InScN2 (space group Pmc21)
functional: r²SCAN
me*: 0.35 m_0